At the r²SCAN+U level, trigonal Ba2F11Mn2 [P3_2] shows a closest Mn–F contact distance of 1.77 Å and a closest Ba–F contact distance of 2.53 Å.
At the r2SCAN meta-GGA level, RbBeScO3 [P21/m] shows a closest Be–O contact distance of 1.57 Å, a closest Sc–O contact distance of 2.06 Å and a closest Rb–O contact distance of 2.86 Å.